DFT-r2SCAN gives MnTa<sub>3</sub> in P4/mmm a crystal density of 15.36 g/cm3, a cohesive energy of 6.79 eV/atom and an electronic density of states at the Fermi level N(E<sub>F</sub>) of 0.608 per eV per atom.

r2SCAN+U predicts that Mg3Ni4O8 in R-3m has a crystal density of 5.03 g/cm3 and a ΔE vs. competing phases of 10 meV per atom.

r2SCAN+U predicts that WInO<sub>4</sub> in C2/m has a crystal density of 8.39 g/cm3 and a ΔE vs. competing phases of 60 meV per atom.

DFT-r2SCAN gives TaIr in P4/mmm a crystal density of 19.58 g/cm3, a ΔE vs. competing phases of 1 meV per atom, a cohesive energy of 8.19 eV/atom and an electronic density of states at the Fermi level N(E<sub>F</sub>) of 0.68 per eV per atom.

r2SCAN+rVV10 gives Ca2YAsSe2 in Immm a crystal density of 4.37 g/cm3, a ΔE vs. competing phases of 93 meV per atom and a cohesive energy of 4.95 eV/atom.

r2SCAN+rVV10 gives TaSc<sub>2</sub>As<sub>2</sub>N in P6<sub>3</sub>/mmc a crystal density of 7.50 g/cm3, a cohesive energy of 5.89 eV/atom and an electronic density of states at the Fermi level N(E<sub>F</sub>) of 0.32 per eV per atom.

DFT-r2SCAN predicts that Pd<sub>3</sub>S<sub>4</sub> in Fd-3m has a crystal density of 5.87 g/cm3, a cohesive energy of 3.77 eV/atom and an electronic density of states at the Fermi level N(E<sub>F</sub>) of 0.278 per eV per atom.

DFT-r2SCAN gives Sc3TiN4 in Pm-3m a crystal density of 4.58 g/cm3, a ΔE vs. competing phases of 22 meV per atom, a cohesive energy of 6.59 eV/atom and an electronic density of states at the Fermi level N(E<sub>F</sub>) of 0.16 per eV per atom.

DFT-r2SCAN gives Sc<sub>2</sub>SeS<sub>2</sub> in Immm a crystal density of 3.39 g/cm3, a ΔE vs. competing phases of 13 meV per atom and a cohesive energy of 5.41 eV/atom.

r2SCAN+U gives Cr<sub>3</sub>Ni<sub>2</sub>TlCsO<sub>12</sub> in P2<sub>1</sub>3 a crystal density of 4.81 g/cm3 and a ΔE vs. competing phases of -2 meV per atom.

DFT-r2SCAN gives ZnTi<sub>4</sub>C<sub>3</sub> in P6<sub>3</sub>/mmc a crystal density of 5.08 g/cm3, a ΔE vs. competing phases of 28 meV per atom, a cohesive energy of 6.21 eV/atom and an electronic density of states at the Fermi level N(E<sub>F</sub>) of 0.25 per eV per atom.

rev-vdW-DF2 gives bismuth telluride iodide (BiTeI) in Pmmn a crystal density of 6.59 g/cm3 and a ΔE vs. competing phases of 66 meV per atom. When BiTeI (P3m1) is measured, the density is 6.91 g/cm³.

DFT-r2SCAN gives Bi<sub>7</sub>BaO in P-3m1 a crystal density of 8.52 g/cm3, a ΔE vs. competing phases of 41 meV per atom, a cohesive energy of 2.89 eV/atom and an electronic density of states at the Fermi level N(E<sub>F</sub>) of 0.097 per eV per atom.

DFT-r2SCAN predicts that Fe<sub>3</sub>Mn<sub>2</sub>Ge<sub>3</sub> in Cmcm has a crystal density of 7.71 g/cm3, a ΔE vs. competing phases of 148 meV per atom, a cohesive energy of 3.99 eV/atom and an electronic density of states at the Fermi level N(E<sub>F</sub>) of 0.42 per eV per atom.

r2SCAN+rVV10 predicts that ordered Mg<sub>3</sub>As<sub>1.5</sub>P<sub>0.5</sub> in P4<sub>2</sub>/nmc has a crystal density of 2.89 g/cm3, a ΔE vs. competing phases of 24 meV per atom and a cohesive energy of 3.13 eV/atom.

DFT-r2SCAN gives ZrNb9 in P4/m a crystal density of 8.33 g/cm3, a ΔE vs. competing phases of 34 meV per atom, a cohesive energy of 6.32 eV/atom and an electronic density of states at the Fermi level N(E<sub>F</sub>) of 1.55 per eV per atom.

r2SCAN+rVV10 gives Se5S in P2/c a crystal density of 4.29 g/cm3, a ΔE vs. competing phases of 38 meV per atom and a cohesive energy of 2.73 eV/atom.

DFT-r2SCAN predicts that MoBe<sub>2</sub>O<sub>4</sub> in Pnma has a crystal density of 4.30 g/cm3, a ΔE vs. competing phases of 344 meV per atom and a cohesive energy of 5.78 eV/atom.

DFT-r2SCAN gives TaCaN<sub>2</sub> in P6<sub>3</sub>/mmc a crystal density of 8.62 g/cm3, a ΔE vs. competing phases of 79 meV per atom and an electronic density of states at the Fermi level N(E<sub>F</sub>) of 0.28 per eV per atom.

r2SCAN+D4 predicts that antimony(III) oxyfluoride (SbOF) in P2<sub>1</sub>2<sub>1</sub>2<sub>1</sub> has a crystal density of 5.07 g/cm3 and a ΔE vs. competing phases of 37 meV per atom.

DFT-PBEsol predicts that PrCu2Al3 in P6/mmm has a crystal density of 5.69 g/cm3 and an electronic density of states at the Fermi level N(E<sub>F</sub>) of 0.31 per eV per atom.

DFT-r2SCAN predicts that AlSrBaSbO<sub>6</sub> in F-43m has a crystal density of 6.39 g/cm3 and a cohesive energy of 5.44 eV/atom.

r2SCAN+rVV10 predicts that cadmium tin phosphide (CdSnP<sub>2</sub>) in P-4m2 has a crystal density of 4.84 g/cm3, a ΔE vs. competing phases of 23 meV per atom and a cohesive energy of 3.11 eV/atom. In experiments on CdSnP2 (chalcopyrite, I-42d), the density is 4.853 g/cm³ (X-ray).

r2SCAN+U gives cobalt rhodite (CoRh<sub>2</sub>O<sub>4</sub>) in Fd-3m a crystal density of 7.04 g/cm3 and a ΔE vs. competing phases of -44 meV per atom.